Simulation summary

α-cristobalite SiO2(101) surface with 4.9 single silanol groups per nm², Cl atom (in ClH2Si; bonded to Si; accepting an H bond from O) of the adsorbed product of the step O-SiMe3* + SiH2Cl2 → O-SiH2Cl* + SiMe3Cl (earlier: SiMe3(NMe2) binds at O-H and loses NMe2 as HNMe2), coverage 0.61 per nm² | PBEsol ΔSCF on r²SCAN+rVV10 geometries (remark: not checked against measurements; the product may have lower forms) | EB(Cl 2p3/2) − EB(Cl 2p3/2, Cl bonded to Si in SiH2Cl2 gas) -0.53 eV